Simulation summary

BaCo2Si2 in #14
functional: r2SCAN, from the Fermi surface
average plasma frequency: 2.04 eV